Calculated properties

A Hf atom (bonded to 6 O at 2.00 to 2.27 Å; 3.1 Å from the defect's centre; 4.4 Å into the amorphous HfO2 from the interface) at an O vacancy (charge +2; 5.5 Å into the amorphous HfO2 from the interface) in a stack of a-HfO2/a-In3GaZn2O8 stack was studied in PBEsol ΔSCF on HSE06 geometries (remark: atoms' shifts narrowly missed their lab check; one small model of the interface; includes a wider rearrangement of the stack; atoms move off their sites; the frozen core made Hf's shifts 21% too large in test molecules), where its Hf 4f binding energy shift arising from final-state effects, relative to the average line inside the amorphous HfO2 in the absence of the defect equals 0.01 eV.